r2SCAN gives an O atom (bonded to 2 Ga and 1 Zn; 3.46 Å from the defect) at interstitial H (charge +1; as a hydroxyl; nearest metals Ga at 2.5 Å, Ga at 2.5 Å, Ga at 3.3 Å, Zn at 3.4 Å and Ga at 3.5 Å) in amorphous phase of In-Ga-Zn-O with 1:3:2 cation stoichiometry (remark: not checked against measurements; a learned potential made the glass; without the cell's charged background, about 0.2 eV higher per unit of positive charge; with the core hole its sign may differ) an initial-state O 1s core-level binding energy shift relative to the O average in the defect-free film of 0.14 eV and an initial-state ΔBE(O 1s) vs. the same atom without the defect of 0.38 eV. RPBE on rescaled r2SCAN geometries predicts that cleavage on the (0001) plane of IrAl3 (P63/mmc) (Na3As-type structure, cut between atomic planes 1.24 Å apart, with Al outermost on both sides) (remark: not checked against measurements) has a rigid decohesion energy (sum over both surfaces, no relaxation) of 2.73 J/m² and a σ_max of the rigid traction–separation curve (estimated at the r²SCAN peak position) of 20.5 GPa. HSE06 gives Mg on the B site paired with O on the N site in hexagonal BN (at the measured lattice, charge -1, spin 1/2, about Cs symmetry, nucleus: N with 2 B at 1.38 to 1.39 Å and 1 Mg at 1.92 Å, 3.93 Å from the atom with the most spin, mean of 2 alike) a ¹⁴N isotropic hyperfine coupling constant of 0.99 MHz, a nitrogen-14 anisotropic hyperfine parameter (A∥ − a)/2 of 0.20 MHz, a ¹⁴N quadrupole coupling constant e²qQ/h of -3.00 MHz, an EFG asymmetry (V_xx − V_yy)/V_zz of 0.44, a spin density integrated over the atom's Voronoi cell of 0.002 electrons and a p-orbital spin population in the atom's PAW sphere of 0.001 electrons. r2SCAN gives an isolated 1.19 nm thick (110) slab of cubic ScAl (Pm-3m) (5 atomic layers) (remark: this method missed its lab check on elements' work functions) a Φ of 3.78 eV. r2SCAN on HSE06 geometries predicts that Sc on the Si site paired with Sc on the Si site in 4H-SiC (4H polytype, charge -1, spin 1/2, on the quasi-cubic site of Si and the quasi-cubic site of Si, about C1 symmetry, nucleus: Sc with 4 C at 2.09 to 2.14 Å, part of the defect, 2.09 Å from the atom with the most spin) (remark: transition-metal guests' couplings missed their lab check) has a scandium-45 isotropic hyperfine constant of 39.2 MHz and an anisotropic hyperfine constant b of ⁴⁵Sc (A∥ = a + 2b) of 28.5 MHz. optB86b-vdW on r2SCAN geometries gives Bi diffusion by exchange with a vacancy in cubic TiN (Fm-3m) (on N's site, paired with a vacancy of N, rich limits set by the pure elements or spontaneous vacancies, ignoring other compounds) (remark: the same calculation in r2SCAN missed its lab check; diffusion in real samples may be far faster) a diffusion activation energy at the equilibrium vacancy concentration under Ti-rich conditions of 2.66 eV and a diffusion activation energy at the equilibrium vacancy concentration under N-rich conditions of 5.18 eV. r2SCAN ΔSCF on r2SCAN+rVV10 geometries gives a surface Hf atom (bonded to 5 O and F, and to N of the adsorbate; 3.4 Å below the adsorbate-free surface's top heavy atom) beside intact adsorbed trisilylamine on amorphous HfO2 with 6.7 F per nm² (coverage 0.84 per nm²) (remark: its lab check passed, but had no case like this; one small patch, and a learned potential made the glass; the surface is metastable, as it has a lower form; less sure for a transition metal in a compound) a XPS chemical shift of Hf 4f7/2 from the substrate component of 0.51 eV, an initial-state component of the Hf 4f7/2 binding energy shift with respect to the substrate line of 0.47 eV and a core-hole screening contribution to the Hf 4f7/2 BE shift relative to the substrate signal of 0.04 eV. RPBE ΔSCF on r2SCAN+rVV10 geometries gives a surface Ru atom (bonded to 9 Ru, and to F of the adsorbate; 1.2 Å below the adsorbate-free surface's top heavy atom; one of 4 alike) beside the adsorbed product of the step WF6 → WF5* + F* on Ru(0001), with a quarter layer of O in hcp hollows (2×2) (coverage 0.99 per nm²) (remark: its lab check passed, but had no case like this; the product may have lower forms) a Ru 3d5/2 BE (vs. E_F, one-point calibration to experiment) of 279.74 eV and a XPS chemical shift of Ru 3d5/2 from the substrate component of -0.25 eV. PBEsol predicts that a single Ti adatom on Ag(111) under 1.5% of biaxial tension (remark: the same calculation in r2SCAN+rVV10 missed its lab check on metal adatoms) has an E_b of the adatom relative to the free atom (negative = bound) of -3.065 eV. r2SCAN on HSE06 geometries gives Y on the Hf site in ordered Hf0.5Zr0.5O2 (Pc) (polar orthorhombic phase, Hf and Zr in alternate (001) planes, charge 0, spin 1/2, about C1 symmetry, nucleus: Zr with 7 O at 2.03 to 2.29 Å, 2.29 Å from the atom with the most spin) (remark: a lower, rearranged state exists; the defect's images may have set the spin's place) a ⁹¹Zr nuclear quadrupole coupling constant (NQCC) of -34.9 MHz and a spin density integrated over the atom's Voronoi cell of -0.006 electrons. RPBE//r2SCAN+rVV10 predicts that the reaction La(tfac)2* + F* + Htfac(g) → La(tfac)3* + HF(g) (tfac = trifluoroacetylacetonate) at a top La atom (originally bonded to 9 F) on LaF3(0001) surface (1.33 nm² cell) (remark: not checked against measurements; a state may be metastable) has a ligand uptake energy (negative = exothermic) of 2.19 eV. HSE06 + transition-state theory with r2SCAN prefactors gives Cl on O's site in amorphous In-Ga-Zn oxide (In:Ga:Zn = 4:2:3) (mean over sites) (remark: a learned potential made the glass; not checked against measurements; a lower hop is often missed; one hop doesn't show how mobile it is) a log₁₀(k/s⁻¹) for the lowest-barrier Cl hop to another site, q = +1, 100 °C of -8.5, a log₁₀(k/s⁻¹) for the lowest-barrier Cl hop to another site, q = +1, 250 °C of -2.5 and a log₁₀(k/s⁻¹) for the lowest-barrier Cl hop to another site, q = +1, 400 °C of 0.8.